Simulation summary

- Pt3CoGeSi3 [Pm]: MACE-MPA-0 (machine-learned potential) (remark: without LO-TO splitting) top zone-centre optical mode 366 1/cm
- Sr2CdMoS6 [I4/m]: PET-OMat-S (machine-learned potential) Voigt–Reuss–Hill shear modulus 18.03 GPa, Hill-averaged Young's modulus 49.02 GPa, elastic stiffness constant C11 86.06 GPa, elastic stiffness constant C12 42.51 GPa, elastic stiffness constant C13 44.08 GPa, elastic stiffness constant C33 90.12 GPa